{"compound": "molybdenite (MoS2)", "space_group": "P6_3/mmc, #194", "system": "tantalum replacing molybdenum (Ta_Mo), with the pure elements as reservoirs", "method": "r2SCAN+rVV10 with HSE06 band edges", "remark": "not checked against measurements", "defect formation enthalpy with the Fermi energy at midgap [eV]": -1.14, "equilibrium charge state for a mid-gap Fermi level [e]": -1}